At the DSH level, an arsenic atom occupying an oxygen lattice site (As_{O}) in AgNCO (P21/m, no. 11) (1 of 8 replaced) shows a theoretical gap between filled and empty levels of 1.484 eV, a net spin moment of the cell of 1 μB and a largest spin moment on one atom of 0.145 μB.
According to r²SCAN, a (100)-oriented surface of MgS (magnesium monosulfide) (P42/mnm, no. 136) (10.2 Å thick) has an ionization energy of 6.91 eV.
At the GGA-PBEsol level, a copper atom occupying a germanium lattice site (Cu_{Ge}) in chalcopyrite-type zinc germanium diphosphide (1 of 8 replaced) (remark: doubtful) shows a substitution energy of 1.65 eV.
According to HSE, neutral antisite scandium on the gallium sublattice (Sc_{Ga}) in intermetallic Sc4Ru2GaSn (R-3m, no. 166) (relative to the pure elements, supercell of 32 atoms) (remark: doubtful: it includes the strain energy of another functional's geometry) has a formation energy of 1.86 eV.
According to MS1, a (100)-oriented surface of TlGaSe2 (thallium gallium selenide) (I4/mcm, no. 140) (4.0 Å thick) (remark: doubtful: it includes the strain energy of another functional's geometry) has a surface energy of 0.18 J/m².
According to MACE-MPA-0 (machine-learned potential), magnesium zinc oxide (Mg2ZnO3) (C2/c, no. 15) has a bulk modulus of 157 GPa.
At the HSE level, the (11-20) surface of HgInPSe (R3m) (8.4 Å film) shows a mean distance to the nearest neighbour of 2.517 Å, a distance between the film's outermost nuclei of 6.867 Å and a shortest distance between two atoms of 2.457 Å.
At the HSE level, a neutral vacant tellurium site (Va_{Te}) (site 1 of 2) in beryllium zinc telluride (BeZnTe2) (Pmc21, no. 26) (calculated in a cell of 32 atoms) shows a mean outward shift of the defect site's first shell of neighbours of -0.104 Å and a largest shift of a host atom of 1.024 Å.